1. Ru(0001)-(2×2) with 0.25 ML of O in hcp sites, surface Ru atom (bonded to 9 Ru, and to F of the adsorbate; 1.2 Å below the adsorbate-free surface's top heavy atom) beside intact adsorbed TaF5, coverage 0.99 × 10¹⁴ cm⁻²: PBEsol ΔSCF on r2SCAN+rVV10 geometries (remark: its lab check passed, but had no case like this) Ru 3d5/2 BE (vs. EF, one-point calibration to experiment) 279.74 eV, ΔEB(Ru 3d5/2) relative to the substrate line -0.25 eV